Within r2SCAN meta-GGA, a suspended 1.24 nm diameter [0001]-oriented nanowire of hexagonal palladium silicide in P-62m (Pd20Si10 per period, 30 atoms in total) is found to have a mean change in bond length on relaxing from the ideal cut of -1.1 % and a largest distance between nuclei across the wire of 11.2 Å.

A suspended 1.08 nm diameter [100]-oriented nanowire of cubic ScAl in Pm-3m (Al8Sc8 per period, 16 atoms in total) was studied in r2SCAN meta-GGA (remark: magnetic here, unlike the bulk, perhaps spuriously), where its mean change in bond length on relaxing from the ideal cut equals -0.3 % and its largest distance between nuclei across the wire equals 9.8 Å.

A free-standing 1.06 nm diameter [100] nanowire of Os2Al3 in I4/mmm (20 atoms per repeat, as Al12Os8) was studied in r2SCAN meta-GGA (remark: magnetic here, unlike the bulk, perhaps spuriously), where its mean change in bond length on relaxing from the ideal cut equals -0.9 % and its largest distance between nuclei across the wire equals 9.7 Å.